When gaseous SiHMe2 (name: hydridodimethylsilicon) is calculated with binary-encounter-Bethe (BEB) theory on Hartree-Fock orbitals with an ωB97M-V threshold (remark: not checked against measurements), the total electron-impact ionization cross section at the peak is 9.87 Å² and the peak position of the electron-impact ionization cross section is 66 eV.

We ran binary-encounter-Bethe (BEB) theory on Hartree-Fock orbitals with an ωB97M-V threshold on gaseous GeHI3 (name: triiodogermane) (remark: not checked against measurements) and found that its total electron-impact ionization cross section at the peak is 18.8 Å² and its peak position of the electron-impact ionization cross section is 54 eV.

We ran binary-encounter-Bethe (BEB) theory on Hartree-Fock orbitals with an ωB97M-V threshold on gaseous SiHF2Br (name: bromodifluorosilane) (remark: not checked against measurements) and found that its total electron-impact ionization cross section at the peak is 8.03 Å² and its peak position of the electron-impact ionization cross section is 82 eV.

We ran binary-encounter-Bethe (BEB) theory on Hartree-Fock orbitals with an ωB97M-V threshold on gaseous Ge(OMe)4 (name: tetramethoxygermane) (remark: not checked against measurements) and found that its total electron-impact ionization cross section at the peak is 19.7 Å² and its peak position of the electron-impact ionization cross section is 85 eV.

When gaseous YMeCl2 (name: dichloro(methyl)yttrium) is calculated with binary-encounter-Bethe (BEB) theory on Hartree-Fock orbitals with an ωB97M-V threshold (remark: not checked against measurements; Hartree-Fock's electronic state may differ from DFT's), the total electron-impact ionization cross section at the peak is 13.6 Å² and the peak position of the electron-impact ionization cross section is 70 eV.

We ran binary-encounter-Bethe (BEB) theory on Hartree-Fock orbitals with an ωB97M-V threshold on gaseous WMe5 (name: pentamethyltungsten) (remark: not checked against measurements; Hartree-Fock's electronic state may differ from DFT's) and found that its total electron-impact ionization cross section at the peak is 20.8 Å² and its peak position of the electron-impact ionization cross section is 71 eV.

We ran binary-encounter-Bethe (BEB) theory on Hartree-Fock orbitals with an ωB97M-V threshold on gaseous Nb(OMe)2 (name: dimethoxoniobium) (remark: not checked against measurements; Hartree-Fock's electronic state may differ from DFT's) and found that its total electron-impact ionization cross section at the peak is 13.9 Å² and its peak position of the electron-impact ionization cross section is 78 eV.

When gaseous Mo(cod)(CO)2 (name: dicarbonyl(1,5-cyclooctadiene)molybdenum) is calculated with binary-encounter-Bethe (BEB) theory on Hartree-Fock orbitals with an ωB97M-V threshold (remark: not checked against measurements; Hartree-Fock's electronic state may differ from DFT's), the total electron-impact ionization cross section at the peak is 30.4 Å² and the peak position of the electron-impact ionization cross section is 76 eV.

When gaseous InHCl (name: chlorohydridoindium) is calculated with binary-encounter-Bethe (BEB) theory on Hartree-Fock orbitals with an ωB97M-V threshold (remark: not checked against measurements), the total electron-impact ionization cross section at the peak is 7.85 Å² and the peak position of the electron-impact ionization cross section is 68 eV.

When gaseous Zr(CH2SiMe3)Cl3 (name: trichloro(trimethylsilylmethyl)zirconium) is calculated with binary-encounter-Bethe (BEB) theory on Hartree-Fock orbitals with an ωB97M-V threshold (remark: not checked against measurements; Hartree-Fock's electronic state may differ from DFT's), the total electron-impact ionization cross section at the peak is 26.7 Å² and the peak position of the electron-impact ionization cross section is 72 eV.

We ran binary-encounter-Bethe (BEB) theory on Hartree-Fock orbitals with an ωB97M-V threshold on gaseous SiF2(NiPr2) (name: (diisopropylamido)difluorosilicon) (remark: not checked against measurements) and found that its total electron-impact ionization cross section at the peak is 21.2 Å² and its peak position of the electron-impact ionization cross section is 83 eV.

We ran binary-encounter-Bethe (BEB) theory on Hartree-Fock orbitals with an ωB97M-V threshold on gaseous WBr4 (name: tungsten tetrabromide) (remark: not checked against measurements; Hartree-Fock's electronic state may differ from DFT's) and found that its total electron-impact ionization cross section at the peak is 19.4 Å² and its peak position of the electron-impact ionization cross section is 64 eV.

We ran binary-encounter-Bethe (BEB) theory on Hartree-Fock orbitals with an ωB97M-V threshold on gaseous B(OH)2 (name: dihydroxoboron) (remark: not checked against measurements) and found that its total electron-impact ionization cross section at the peak is 5.18 Å² and its peak position of the electron-impact ionization cross section is 90 eV.

When gaseous WF2Cl2 (name: dichlorodifluorotungsten) is calculated with binary-encounter-Bethe (BEB) theory on Hartree-Fock orbitals with an ωB97M-V threshold (remark: not checked against measurements; Hartree-Fock's electronic state may differ from DFT's), the total electron-impact ionization cross section at the peak is 11.7 Å² and the peak position of the electron-impact ionization cross section is 85 eV.

When gaseous GaH2(PH3) (name: dihydrido(phosphine)gallium) is calculated with binary-encounter-Bethe (BEB) theory on Hartree-Fock orbitals with an ωB97M-V threshold (remark: not checked against measurements), the total electron-impact ionization cross section at the peak is 9.03 Å² and the peak position of the electron-impact ionization cross section is 61 eV.

When gaseous Ge(SH)4 (name: tetrakis(sulfanyl)germane) is calculated with binary-encounter-Bethe (BEB) theory on Hartree-Fock orbitals with an ωB97M-V threshold (remark: not checked against measurements), the total electron-impact ionization cross section at the peak is 18.3 Å² and the peak position of the electron-impact ionization cross section is 62 eV.